First-principles data

We ran DFT-r2SCAN on the (100) surface of HfSnGe2O8 (space group Cmmm) (9.7 Å slab) and found that its ionization potential is 8.1 eV.
We ran EV93 on the (110) surface of Pb4SnS5 (space group I4/m) (6.6 Å film) and found that its electron affinity is 2.5 eV.